Calculated properties

At the rev-vdW-DF2 level, subsurface interstitial O under the Pt(111) surface (the most weakly bound atom of an adsorbed layer of 4.2 O atoms/nm² (2 per cell), with the others left on the surface, most stable site up to 2.15 Å deep) shows a height of O above the clean surface's top atoms of -0.30 Å, a distance from O to the nearest Pt of 1.95 Å, a distance from O to the nearest other O of the layer of 3.92 Å and a Bader charge of O of -0.77 e.
According to HSE, the point defect Zn_Sn in tetragonal rutile SnO2 (charge +2, spin 2, about C2v symmetry, nucleus: Sn with 6 O at 2.06 to 2.10 Å, 4.24 Å from the atom with the most spin, mean of 4 alike) (remark: a lower, rearranged state exists) has a net spin on the atom (in its Voronoi cell) of 0.000 electrons and a net d spin on the atom (in its PAW sphere) of 0.001 electrons.
According to PBEsol on HSE06 geometries, a nearest-neighbor Ta_Hf–S_O pair in baddeleyite-type HfO2 (charge -1, spin 1, on the O site with 3 Hf at a mean 2.08 Å, about C1 symmetry, nucleus: O with 3 Hf at 2.13 to 2.18 Å and 1 Ta at 2.19 Å, 2.19 Å from the atom with the most spin) has an isotropic ¹⁷O hyperfine coupling a of 0.61 MHz, an axial ¹⁷O hyperfine coupling b (A∥ = a + 2b) of 2.28 MHz, a quadrupole coupling eQVzz/h of ¹⁷O of 0.71 MHz and a net spin on the atom (in its Voronoi cell) of 0.083 electrons.
At the RPBE ΔSCF on r²SCAN+rVV10 geometries level, a Cl atom (in Cl3Zr; bonded to Zr, and to Ti of the surface; one of 3 alike) of the adsorbed product of the step ZrCl4 → ZrCl3* + Cl* on bare TiN(100) (coverage 0.86 per nm²) (remark: its lab check passed, but had no case like this; the product may have lower forms) shows a core-level Cl 2p3/2 binding energy (from the Fermi level, calibrated to one measured line) of 199.51 eV.
According to RPBE//rev-vdW-DF2, the reaction Ir(hfac)(CO)2(g) + BH3(g) → Ir(s) + BH2OC(CF3)(CHC(CF3)(O))(g) + 2 CO(g) + 1/2 H2(g) (hfac: hexafluoroacetylacetonate) (remark: this method missed its lab check, putting depositions too far uphill) has an electronic reaction energy of -0.11 eV, a reaction free energy with each gas at 1 bar (200 °C) of -1.15 eV, a reaction free energy with each gas at 1 bar (300 °C) of -1.36 eV and a reaction free energy with each gas at 1 bar (400 °C) of -1.55 eV.
According to transition-state theory on ωB97M-V//PBE0-D3(BJ), the gas-phase reaction Rh(iPr-amd)(chd) + H2 → RhH(chd) + HiPr-amd (chd: 1,3-cyclohexadiene, iPr-amd: N,N'-diisopropylacetamidinato) (remark: not checked against measurements; the saddle lies below the separated products; unsure, as CCSD(T) disagrees; oxidative addition wasn't searched) has a log10 of the rate per molecule in s⁻¹ under 100 Pa of the co-reactant (300 °C) of -2.1 and a log10 of the rate per molecule in s⁻¹ under 100 Pa of the co-reactant (400 °C) of -1.3.
According to harmonic transition-state theory on r²SCAN+rVV10//rev-vdW-DF2, the reaction Mo((CH3)3CN)2(N(CH3)2)(NH2)* → Mo((CH3)3CN)2(HN(CH3)2)(NH)* on Mo/N-terminated β-Mo2N(001) (remark: the same calculation in rev-vdW-DF2 missed its lab check on barriers) has a log10 of the backward rate constant in s⁻¹ (300 °C) of 9.0.
According to GGA-PBEsol, the band of the C-H stretch of CH3 bonded to N (the lower in wavenumber of 2 such; one mode per cell) at the reacting site after the step SiMe3(NMe2) → SiMe3* + NMe2* on bare (0001) surface of β-Si3N4 (1.5 nm² cell) (remark: not checked against measurements; the product may have lower forms) has an infrared intensity (per cell, field normal to the surface) of 7.7 km/mol.
According to DD-r²SCAN, Cu on Zn's site next to a vacancy of Zn in wurtzite ZnO (P63mc) (net spin 2 μB at charge -1 and 1 μB at charge -2, in a metastable form at charge -1) (remark: the carrier changes its orbital on the way; such barriers missed their lab check, and real ones can be far lower) has a classical capture barrier from the configuration-coordinate curves (electron capture at charge -1) of 0.25 eV, a Marcus capture barrier (electron capture at charge -1) of 0.40 eV and a Marcus capture barrier (hole capture at charge -2) of 0.19 eV.
At the HSE level, a nearest-neighbor N_O–N_O pair in hexagonal GeO2 (in its lowest form at each charge) (remark: the supercell may bias an open shell's anisotropy; not checked against measurements) shows a change in formation energy at a hydrostatic volume change of -1.5% (charge +1, Fermi level at the valence band top) of -86 meV, a change in formation energy at a hydrostatic volume change of +1.5% (charge +1, Fermi level at the valence band top) of 90 meV, a change in formation energy at -2% biaxial strain in the (001) plane (charge +1, Fermi level at the valence band top) of -227 meV, a change in formation energy at +2% biaxial strain in the (001) plane (charge +1, Fermi level at the valence band top) of 264 meV, a change in formation energy at -1% strain under uniaxial stress along [100] in the most favourable orientation (charge +1, Fermi level at the valence band top) of -114 meV and a change in formation energy at +1% strain under uniaxial stress along [100] in the most favourable orientation (charge +1, Fermi level at the valence band top) of -12 meV.
At the PBE0-D3(BJ)//ωB97X-D3(BJ) level, the gas-phase dissociative electron attachment e⁻ + InMe2(iPr-amd) → InMe2 + iPr-amd⁻ (iPr-amd: N,N'-diisopropylacetamidinato) (remark: not checked against measurements) shows a thermochemical threshold energy at 0 K of 1.83 eV.
At the r²SCAN on HSE06 geometries level, a nearest-neighbor Si_Y–N_O pair in C-type Y2O3 (charge -1, spin 1/2, on the Y site with 6 O at a mean 2.28 Å, about C1 symmetry, nucleus: O with 4 Y at 2.23 to 2.30 Å, 4.26 Å from the atom with the most spin) (remark: this charge is never the stable one; in a test radical the isotropic part was over 25% off the all-electron value) shows an isotropic ¹⁷O hyperfine coupling a of -19.5 MHz and an axial ¹⁷O hyperfine coupling b (A∥ = a + 2b) of -3.89 MHz.
According to PBEsol on HSE06 geometries, a nearest-neighbor V_P–Si_Ga pair in GaP (gallium phosphide) (charge +1, spin 1/2, about Cs symmetry, nucleus: Ga with 4 P at 2.35 to 2.39 Å, 3.9 Å from the atom with the most spin) (remark: this charge is never the stable one) has a net spin on the atom (in its Voronoi cell) of 0.021 electrons.
According to transition-state theory on rev-vdW-DF2//r²SCAN+rVV10, the reaction SiH2Cl2(g) → SiH2Cl* + Cl* (dissociative adsorption; SiH2Cl goes to the P atom and Cl to the Ge atom) at the two atoms of one dimer (bare Ge and bare P) on otherwise H-covered Ge(001)-2×1 (2.56 nm² cell) (remark: r2SCAN+rVV10 missed its lab check on barriers) has a log10 of the rate of crossing the barrier in s⁻¹ (from the gas at 1 Torr, per free site, 300 °C) of -0.1, a log10 of the rate of crossing the barrier in s⁻¹ (from the gas at 1 Torr, per free site, 400 °C) of 0.1, a log10 of the rate of crossing the barrier in s⁻¹ (from the gas at 1 Torr, per free site, 500 °C) of 0.2, a log10 of the rate constant of crossing the barrier in s⁻¹ (from the adsorbed state, 300 °C) of 8.2, a log10 of the rate constant of crossing the barrier in s⁻¹ (from the adsorbed state, 400 °C) of 8.7 and a log10 of the rate constant of crossing the barrier in s⁻¹ (from the adsorbed state, 500 °C) of 9.1.
At the B3LYP-D4/C-PCM level, the intermediate in the aqueous cleavage of the Ge-Ge bond of GeH2(GeH3)-GeH3 (a cluster model of germanium) by F⁻ (1 further explicit water, etchant at 1 mol/L, direct path with no adduct; at this point: with the bond broken and a new group on the center) shows a Ge-Ge distance (bond to the leaving group) of 3.604 Å, a Ge-F distance (new bond) of 1.916 Å and an angle between the new bond and the bond to the leaving group of 171 degrees.
At the collision-limit rate theory on ωB97M-V//ωB97X-D3(BJ) level, CuI + TiCl4 → CuCl + TiCl3I (gas-phase ligand exchange) (remark: not checked against measurements; no saddle was found, and the real rate may be far lower; one step's saddle wasn't found in DFT) shows a log10 of an upper bound on the rate constant in cm³ molecule⁻¹ s⁻¹ (100 °C, high-pressure limit) of -16.9, a log10 of an upper bound on the rate constant in cm³ molecule⁻¹ s⁻¹ (200 °C, high-pressure limit) of -15.2, a log10 of an upper bound on the rate constant in cm³ molecule⁻¹ s⁻¹ (300 °C, high-pressure limit) of -14.1 and a log10 of an upper bound on the rate constant in cm³ molecule⁻¹ s⁻¹ (400 °C, high-pressure limit) of -13.4.